DFT results

Crystal & Symmetry & System & Theory & Product ρλ of resistivity and mean free path (constant mean free path, along a) [×10⁻¹⁶ Ω m²] & Product ρλ of resistivity and mean free path (constant mean free path, along c) [×10⁻¹⁶ Ω m²] & Product ρλ of resistivity and mean free path (constant mean free path, from the conductivity's mean over directions) [×10⁻¹⁶ Ω m²] \\
\hline
Y₂MgGe₂ & P4/mbm & r2SCAN structure & GGA-PBEsol & 41.4 & 21.4 & 31.6 \\